First-principles data

Ti3ZrS3Se5 (Cm), pressure: 2 GPa / r²SCAN+D3(BJ) (remark: doubtful: the average over energy may be far from the value at the Fermi level itself, and can even change the other way) / DOS near E_F (about ±0.4 eV) 0.239 states/eV per atom
CdCu7O8 (P3m1), -1.5% biaxial strain in the (0001) plane, other dimensions held / PBEsol / DOS near E_F (about ±0.4 eV) 0.989 states/eV per atom / strain energy per atom 4.899 meV per atom / avg. in-plane stress (+ = tension) -4.362 GPa
zirconium niobium vanadium nitride (ZrNb2VN4) (P2/m), spin-restricted / optB88-vdW / DOS near E_F (about ±0.4 eV) 0.617 states/eV per atom
ZrTiAs2Se2 (Imm2) / TPSS / DOS near E_F (about ±0.4 eV) 0.232 states/eV per atom